DFT results

Calculations on monoclinic C₁₈H₁₂CuN₂O₂ (space group #14) with r2SCAN+rVV10 yield a nearest neighbours (H–C) of 1.08 Å, a nearest neighbours (C–O) of 1.31 Å, a nearest neighbours (N–C) of 1.32 Å, a nearest neighbours (C–C) of 1.38 Å and a nearest neighbours (Cu–O) of 1.94 Å.
With r2SCAN, we obtain for rhombohedral Cs₃SbF₆ (space group #146) a nearest neighbours (Sb–F) of 2.04 Å and a nearest neighbours (Cs–F) of 2.90 Å.